First-principles data

Calculations on the Ga vacancy next to N at the As position in zincblende gallium monoarsenide (charge -2, spin 1/2, about C1 symmetry, nucleus: As with 4 Ga at 2.45 to 2.50 Å, 4.16 Å from the atom with the most spin) with DD-PBE0 on HSE06 geometries (remark: the isotropic part lacks core polarization) yield a Fermi contact hyperfine constant of ⁷⁵As of 18.7 MHz and a ⁷⁵As anisotropic hyperfine constant b (A∥ = a + 2b) of 16.2 MHz.